[OFR2] Ag3Pd4 (Immm, orthorhombic): V/N = 15.5 Å3/atom
[DFT-PBEsol] rhombohedral lanthanum gallium oxide, substitutional Nb impurity at the La site, 1/6 substitution: theoretical largest spacing between adjacent energy levels near the Fermi level = 2.752 eV, theoretical highest occupied to lowest unoccupied eigenvalue gap = 0.000 eV [observed: undoped LaGaO3 (orthorhombic perovskite, Pnma): band gap 4.4 eV]
[DFT-PBEsol] AlGa6InN8 (F-43m, cubic), neutral Ga self-interstitial, calculated in a cell of 32 atoms: maximum host-atom displacement Δr_max = 0.686 Å
[DFT (r2SCAN)] Bi4Sb2SeTe8, 2D sheet: theoretical largest spacing between adjacent energy levels near the Fermi level = 0.952 eV, theoretical highest occupied to lowest unoccupied eigenvalue gap = 0.952 eV
[DFT (r2SCAN)] Zr2PdGe2 (P4/mbm), neutral B interstitial, 30-atom cell, from the pure elements: defect formation enthalpy ΔH_f = -0.03 eV
[hybrid DFT (HSE06)] GeTe (germanium monotelluride) (P3m1, trigonal): electronic DOS in a window of about ±0.2 eV centered on the Fermi energy = 0.070 states/eV per atom
[DFT (r2SCAN)] Ge2La3Pt4 (C2/m, monoclinic): V/N = 22.9 Å3/atom
[DFT (r2SCAN)] CdSnO3 (cadmium metastannate) (R32, rhombohedral): lattice parameter a = 5.586 Å, unit-cell edge length c = 14.43 Å
[hybrid DFT (HSE06)] YScTi2V2Ir4 (C222): polycrystalline shear wave velocity = 2.247 km/s, Debye temperature from elastic wave velocities = 288.0 K
[DFT-PBEsol] CrMoNbTa (1 1 0) surface (F-43m, cubic), film 6.6 angstroms in thickness: E_vac − E_F = 4.75 eV
[rev-vdW-DF2] MoSe8Ta2W (P-6m2, hexagonal): electronic DOS in a window of about ±0.4 eV centered on the Fermi energy = 0.374 states/eV per atom
[r2SCAN+SOC] Ge2Ti3Zr (1 0 0) surface (I4mm, tetragonal), film 7.4 angstroms in thickness (remark: doubtful: it includes the strain energy of another functional's geometry): E_surf = 2.14 J m⁻²
[r2SCAN+SOC] Cd3MgO8Zn4 (Pm, monoclinic): theoretical largest spacing between adjacent energy levels near the Fermi level = 0.794 eV, theoretical highest occupied to lowest unoccupied eigenvalue gap = 0.794 eV
[DFT (LDA)] Ag2AlGaO4 (I-4, tetragonal), neutral Ag vacancy (site 2 of 2), calculated in a cell of 32 atoms (remark: doubtful): cell spin magnetic moment = 0.008 μB, largest atomic spin magnetic moment = 0.002 μB
[hybrid DFT (HSE06)] Ca4N2ClI (R-3m), O substituting for N, 1 in 8: theoretical largest spacing between adjacent energy levels near the Fermi level = 3.160 eV, theoretical highest occupied to lowest unoccupied eigenvalue gap = 0.000 eV
[DFT-PBEsol] Pd6Sn2P (P31m), neutral C interstitial, 27-atom cell, from the pure elements: defect formation enthalpy ΔH_f = 3.82 eV
[DFT (r2SCAN)] Nb2VAu (P4/mmm), Ta substituting for Nb, 25% Ta: lattice parameter a = 3.241 Å, unit-cell edge length c = 6.358 Å, mean distance between the dopant and its 14 nearest neighbours = 2.973 Å, ΔV_atom/V_atom = -0.136 %
[DFT (r2SCAN)] GeIn5 (Cmmm, orthorhombic): theoretical electronic band gap = 0.00 eV
[rVV10] PS3Zn (R-3, rhombohedral): V/N = 20.3 Å3/atom
[SOGGA] AlFe2Ta (P4/mmm, tetragonal), substitutional Si impurity at the Al site, 1/8 substitution (remark: doubtful: it includes the strain energy of another functional's geometry): ΔE_sub = -0.43 eV
[DFT (r2SCAN)] AlIn7P2Sb6 (Pm, monoclinic), substitutional Se impurity at the P site (next to 4 In), 1/4 substitution: ΔE_sub = -0.25 eV
[r2SCAN+rVV10] Ni3Si (Pm-3m), (311) surface, 4.2 Å film: E_vac − E_F = 4.96 eV
[r2SCAN+rVV10] Ge2HfNi2 (P4/nmm, tetragonal): formation energy = -0.51 eV per atom
[hybrid DFT (HSE06)] CaGeNi (P4/nmm, tetragonal), substitutional Ga impurity at the Ge site, 1/8 substitution: electronic DOS in a window of about ±0.4 eV centered on the Fermi energy = 0.516 states/eV per atom
[HSE06+D3(BJ)] INbO2 (Pnma, orthorhombic), 2D sheet, 1 ML: absorptance of the freestanding film at 589 nm = 1.446 %, absorptance of the freestanding film at 193 nm = 16.67 %
[HISS] RuAl8, (100) film, about 13 Å thick ({110} on the underlying cubic axes), with Ga for the outermost Al: E_vac − E_F = 4.22 eV
[hybrid DFT (HSE06)] beta-digallium triselenide (Cc, monoclinic): theoretical largest spacing between adjacent energy levels near the Fermi level = 2.099 eV, theoretical highest occupied to lowest unoccupied eigenvalue gap = 2.099 eV [observed: band gap 1.98 eV (β, 300 K, indirect, optical absorption)]
[vdW-DF2] Mg2PdSn2 (0 0 1) surface (I41/amd, tetragonal), film 19.6 angstroms in thickness: electronic DOS in a window of about ±0.2 eV centered on the Fermi energy = 0.365 states/eV per atom
[r2SCAN+rVV10] Nb4AlB (P4/mcc), (101) surface, 5.8 Å film: E_vac − E_F = 3.86 eV
[TM] FePSe (0 0 1) surface (P21/c, monoclinic), film 7.9 angstroms in thickness: theoretical electronic band gap = 0.00 eV
[hybrid DFT (HSE06)] CdAlInO4 (Imma): Voigt–Reuss–Hill shear modulus = 65.29 GPa, aggregate Young's modulus Y (VRH) = 172.9 GPa, mixing enthalpy with respect to Fd-3m CdIn2O4 and Fd-3m CdAl2O4 = 36.74 meV atom⁻¹, Poisson's ratio (Voigt–Reuss–Hill average) = 0.324, longitudinal acoustic velocity (polycrystalline average) = 6.332 km/s, polycrystalline shear wave velocity = 3.229 km/s
[DFT (r2SCAN)] Pb2Pd (I4/mcm, tetragonal): mass per unit volume = 12.20 g/cm^3, mean NN distance = 2.972 Å, lattice parameter a = 6.936 Å, unit-cell edge length c = 5.896 Å, average bond length from Pb to its 15 closest atoms = 3.434 Å [observed: a = 6.835, c = 5.821 Å (Fe2B type)]